First-principles data

Formula	Case	Theory	Remark	Result
non-crystalline In-Zn oxide of metal composition In:Zn = 1:5	O atom (bonded to 2 In and 2 Zn; 3.42 Å from the defect) at an O vacancy holding one H (charge -1; as H on metal; the missing O was bonded to 4 Zn; nearest metals Zn at 1.8 Å, Zn at 1.9 Å, Zn at 2.1 Å, Zn at 2.7 Å and Zn at 3.1 Å)	LAK on r2SCAN geometries	such values missed their lab check; a learned potential made the glass; it may ionize in a larger cell; metals trap two of the electrons, and in HSE06 such forms are almost never as stable as charge +1	¹⁷O C_Q -2.26 MHz
am-InGaZnO₄	O atom (bonded to 2 In and 1 Ga; 3.07 Å from the defect) at an O vacancy (charge +2; the missing O was bonded to 1 In, 2 Ga and 1 Zn; nearest metals Ga at 2.2 Å, Ga at 2.2 Å, In at 2.3 Å, Zn at 2.7 Å and In at 3.3 Å)	r²SCAN	such values missed their lab check; a learned potential made the glass	¹⁷O C_Q 2.77 MHz; quadrupolar asymmetry 0.14
amorphous In-Ga oxide (In:Ga = 1:5)	O atom (bonded to 3 Ga; 3.98 Å from the defect) at interstitial H (charge -1; as a hydroxyl; nearest metals Ga at 2.4 Å, Ga at 2.7 Å, In at 2.7 Å, Ga at 2.9 Å and Ga at 3.6 Å)	r²SCAN	such values missed their lab check; a learned potential made the glass; metals trap two of the electrons, and in HSE06 such forms are almost never as stable as charge +1; includes a lasting rearrangement of the glass	¹⁷O C_Q 4.80 MHz; quadrupolar asymmetry 0.10
amorphous indium gallium zinc oxide with an atomic ratio of In:Ga:Zn = 10:1:1	O atom (bonded to 4 In; 3.06 Å from the defect) at an O vacancy (charge +2; the missing O was bonded to 3 In and 1 Zn; nearest metals In at 2.5 Å, In at 2.5 Å, In at 2.6 Å, Zn at 2.7 Å and In at 3.3 Å)	r²SCAN	such values missed their lab check; a learned potential made the glass	¹⁷O C_Q -2.35 MHz; quadrupolar asymmetry 0.25
amorphous indium gallium zinc oxide with an atomic ratio of In:Ga:Zn = 2:1:1	O atom (bonded to 2 In and 1 Ga; 2.66 Å from the defect) at interstitial H (charge +1; as a hydroxyl; nearest metals In at 2.6 Å, In at 2.7 Å, In at 2.7 Å, Zn at 2.8 Å and Ga at 3.2 Å)	LAK on r2SCAN geometries	such values missed their lab check; a learned potential made the glass	¹⁷O C_Q 3.31 MHz
amorphous indium gallium zinc oxide with an atomic ratio of In:Ga:Zn = 1:3:6	O atom (bonded to 1 Ga and 2 Zn; to 1 Ga and 3 Zn without the defect; 2.74 Å from the defect) at an O vacancy (charge +2; the missing O was bonded to 1 Ga and 3 Zn; nearest metals Zn at 2.0 Å, Zn at 2.5 Å, Zn at 2.7 Å, Ga at 2.8 Å and Ga at 3.1 Å)	HSE06 on r2SCAN geometries	such values missed their lab check; a learned potential made the glass; includes a lasting rearrangement of the glass	¹⁷O C_Q 4.31 MHz
non-crystalline In-Zn oxide of metal composition In:Zn = 2:1	O atom (bonded to 2 In and 2 Zn at 2.07 to 2.11 Å), pristine structure from quench run 2	LAK on r2SCAN geometries	such values missed their lab check; a learned potential made the glass; the sign means little, as η is near 1	¹⁷O C_Q -3.06 MHz
amorphous indium gallium zinc oxide with an atomic ratio of In:Ga:Zn = 3:1:2	O atom (bonded to 2 In and 1 Ga at 1.87 to 2.12 Å), pristine structure from quench run 6	r²SCAN	such values missed their lab check; a learned potential made the glass	¹⁷O C_Q 4.63 MHz; quadrupolar asymmetry 0.21
amorphous In-Ga-Zn oxide (In:Ga:Zn = 2:2:1)	O atom (bonded to 2 In and 1 Ga; 3.60 Å from the defect) at interstitial H (charge +1; as a hydroxyl; nearest metals Zn at 2.3 Å, Zn at 2.5 Å, In at 2.7 Å, Ga at 2.9 Å and Ga at 3.0 Å)	LAK on r2SCAN geometries	such values missed their lab check; a learned potential made the glass; includes a lasting rearrangement of the glass	¹⁷O C_Q 3.20 MHz
non-crystalline In-Zn oxide of metal composition In:Zn = 1:3	O atom (bonded to 1 In and 3 Zn; 3.40 Å from the defect) at an O vacancy (charge +2; the missing O was bonded to 2 In and 2 Zn; nearest metals In at 2.2 Å, Zn at 2.5 Å, Zn at 2.5 Å, In at 2.7 Å and In at 3.2 Å)	HSE06 on r2SCAN geometries	such values missed their lab check; a learned potential made the glass	¹⁷O C_Q 4.21 MHz
amorphous indium gallium zinc oxide with an atomic ratio of In:Ga:Zn = 2:1:2	O atom (bonded to 1 In, 1 Ga and 2 Zn; 2.85 Å from the defect) at interstitial H (charge -1; as H on metal; nearest metals Zn at 1.8 Å, In at 1.8 Å, Zn at 3.0 Å, Ga at 3.0 Å and In at 3.0 Å)	HSE06 on r2SCAN geometries	such values missed their lab check; a learned potential made the glass; usually not the lowest form at this charge; includes a lasting rearrangement of the glass	¹⁷O C_Q -1.49 MHz
amorphous Ga-Zn oxide (Ga:Zn = 1:2)	O atom (bonded to 1 Ga and 3 Zn; 3.73 Å from the defect) at interstitial H (charge -1; as a hydroxyl; nearest metals Zn at 2.4 Å, Ga at 2.4 Å, Zn at 2.4 Å, Zn at 2.7 Å and Zn at 2.7 Å)	HSE06 on r2SCAN geometries	such values missed their lab check; a learned potential made the glass; metals trap two of the electrons, and in HSE06 such forms are almost never as stable as charge +1; the sign means little, as η is near 1	¹⁷O C_Q -2.60 MHz
amorphous indium gallium zinc oxide with an atomic ratio of In:Ga:Zn = 1:1:2	O atom (bonded to 1 In and 2 Ga; 2.95 Å from the defect) at interstitial H (charge -1; as a hydroxyl; nearest metals Zn at 2.6 Å, Zn at 2.6 Å, Ga at 2.6 Å, Ga at 2.6 Å and In at 2.9 Å)	r²SCAN	such values missed their lab check; a learned potential made the glass; metals trap two of the electrons, and in HSE06 such forms are almost never as stable as charge +1; includes a lasting rearrangement of the glass	¹⁷O C_Q 5.17 MHz; quadrupolar asymmetry 0.29
amorphous In-Ga-Zn oxide (In:Ga:Zn = 5:1:3)	O atom (bonded to 1 In, 1 Ga and 2 Zn; 3.82 Å from the defect) at interstitial H (charge -1; as H on metal; nearest metals In at 1.8 Å, Zn at 1.9 Å, In at 2.7 Å, Zn at 2.8 Å and Zn at 3.6 Å)	HSE06 on r2SCAN geometries	such values missed their lab check; a learned potential made the glass; usually not the lowest form at this charge; the sign means little, as η is near 1	¹⁷O C_Q 2.54 MHz
amorphous In-Ga-Zn oxide (In:Ga:Zn = 4:1:1)	O atom (bonded to 2 In, 1 Ga and 1 Zn; 2.87 Å from the defect) at an O vacancy (charge 0; the missing O was bonded to 1 In and 2 Ga; nearest metals Ga at 1.4 Å, In at 1.9 Å, Ga at 2.0 Å, In at 3.5 Å and In at 3.6 Å)	r²SCAN	such values missed their lab check; a learned potential made the glass; the sign means little, as η is near 1	¹⁷O C_Q -3.01 MHz; quadrupolar asymmetry 0.98
amorphous indium gallium zinc oxide with an atomic ratio of In:Ga:Zn = 4:2:3	O atom (neighbours Zn at 2.09 Å (which has 4 O), In at 2.16 Å (5 O), In at 2.17 Å (6 O), In at 2.22 Å (5 O); 2.58 Å from the defect) at an O vacancy holding one H (charge +1; as H on metal; the missing O was bonded to 3 In and 1 Zn; nearest metals In at 2.1 Å, In at 2.3 Å, Zn at 2.4 Å, In at 2.7 Å and Zn at 3.1 Å)	HSE06 on r2SCAN geometries	such values missed their lab check; a learned potential made the glass	¹⁷O C_Q -2.66 MHz; quadrupolar asymmetry 0.62